Calculated properties

According to transition-state theory on RPBE//r2SCAN+rVV10, the etch step (*O)SiF3 + HF(g) → *OH + SiF4(g) (HF breaking the last Si-O back bond; once the site has reacted with 2 HF) on α-cristobalite SiO₂(101) with 4.9 ≡Si-OH per nm² (one OH per surface Si bearing it) (A = 1.63 nm² per surface cell) (remark: r2SCAN+rVV10 missed its lab check on barriers) has a log10 of the rate of crossing the barrier in s⁻¹ (from the gas at 1 Torr, per free site, 25 °C) of -16.0, a log10 of the rate of crossing the barrier in s⁻¹ (from the gas at 1 Torr, per free site, 250 °C) of -8.3, a log10 of the rate of crossing the barrier in s⁻¹ (from the gas at 1 Torr, per free site, 600 °C) of -4.1, a log10 of the rate constant of crossing the barrier in s⁻¹ (from the adsorbed state, 25 °C) of -11.3, a log10 of the rate constant of crossing the barrier in s⁻¹ (from the adsorbed state, 250 °C) of -1.1 and a log10 of the rate constant of crossing the barrier in s⁻¹ (from the adsorbed state, 600 °C) of 4.3.
At the transition-state theory on r2SCAN+rVV10 level, the etch step (*Si)GeHF2 + HF(g) → *SiH + GeHF3(g) (HF breaking the last Ge-Si back bond) on H/Si(111) at a coverage of one H on every top-layer Si atom (1.15 nm² slab model) (remark: this method missed its lab check on barriers) shows a log10 of the rate of crossing the barrier in s⁻¹ (from the gas at 1 Torr, per free site, 25 °C) of -20.4, a log10 of the rate of crossing the barrier in s⁻¹ (from the gas at 1 Torr, per free site, 250 °C) of -10.6, a log10 of the rate of crossing the barrier in s⁻¹ (from the gas at 1 Torr, per free site, 600 °C) of -5.3, a log10 of the rate constant of crossing the barrier in s⁻¹ (from the adsorbed state, 25 °C) of -16.5, a log10 of the rate constant of crossing the barrier in s⁻¹ (from the adsorbed state, 250 °C) of -4.4 and a log10 of the rate constant of crossing the barrier in s⁻¹ (from the adsorbed state, 600 °C) of 2.1.
At the transition-state theory on r2SCAN+rVV10 level, the reaction SiHCl3(g) → SiCl3* + H* (dissociative adsorption) at neighbouring atoms of two dimers in one row (bare Ge and bare Ge) on clean Ge(001)-2×1 (2.56 nm² cell) (remark: this method missed its lab check on barriers) shows a log10 of the rate of crossing the barrier in s⁻¹ (from the gas at 1 Torr, per free site, 300 °C) of 0.8, a log10 of the rate of crossing the barrier in s⁻¹ (from the gas at 1 Torr, per free site, 400 °C) of 0.8, a log10 of the rate of crossing the barrier in s⁻¹ (from the gas at 1 Torr, per free site, 500 °C) of 0.9, a log10 of the rate constant of crossing the barrier in s⁻¹ (from the adsorbed state, 300 °C) of 8.6, a log10 of the rate constant of crossing the barrier in s⁻¹ (from the adsorbed state, 400 °C) of 9.0 and a log10 of the rate constant of crossing the barrier in s⁻¹ (from the adsorbed state, 500 °C) of 9.4.
At the transition-state theory on rev-vdW-DF2//r2SCAN+rVV10 level, the reaction AsH3(g) → AsH2* + H* (dissociative adsorption) at the two atoms of one dimer (bare Si and bare Si) on clean Ge(001)-2x1, Si top layer (lateral cell area of 2.56 nm²) (remark: r2SCAN+rVV10 missed its lab check on barriers) shows a log10 of the rate of crossing the barrier in s⁻¹ (from the gas at 1 Torr, per free site, 300 °C) of 4.3, a log10 of the rate of crossing the barrier in s⁻¹ (from the gas at 1 Torr, per free site, 400 °C) of 4.0, a log10 of the rate of crossing the barrier in s⁻¹ (from the gas at 1 Torr, per free site, 500 °C) of 3.8, a log10 of the rate constant of crossing the barrier in s⁻¹ (from the adsorbed state, 300 °C) of 8.8, a log10 of the rate constant of crossing the barrier in s⁻¹ (from the adsorbed state, 400 °C) of 9.4 and a log10 of the rate constant of crossing the barrier in s⁻¹ (from the adsorbed state, 500 °C) of 9.8.